First-principles data

silicon substituting for hafnium near the interface of amorphous HfO₂ on amorphous SiO₂, 0.3 Å deep in the a-HfO₂ layer measured from interface 2, bonded to 7 O by HISS (remark: one site in one model; the glass itself may hold the carrier; not converged with the cell's size; the same calculation in HSE06 missed its lab check) -> ε(0/-2) − E_VBM, a-HfO₂ 5.69 eV
near-interfacial O_i defect in an a-HfO₂/a-Al₂O₃ stack, 4.4 Å from interface 2 in a-HfO₂, coordinated by 1 Hf and 2 O in the +2 charge state and by 3 Hf in the -2 charge state by HISS (remark: one site in one model; a metastable level in HSE06; not converged with the cell's size; the same calculation in HSE06 missed its lab check) -> ε(0/-1) − E_VBM, a-HfO₂ 2.42 eV, ε(-1/-2) − E_VBM, a-HfO₂ 1.07 eV
P vacancy near the interface between HfO₂ and In-terminated InP(001), 2.0 Å into the InP from interface 2, the lower cation-terminated (001) face of InP against HfO2, at a site bonded to 4 In by hybrid DFT (HSE06) (remark: one site in one model; a metastable level; this method missed its lab check) -> ε(+2/+1) − E_VBM, a-HfO₂ 1.79 eV, E_c − E(+2/+1), amorphous HfO₂ 3.76 eV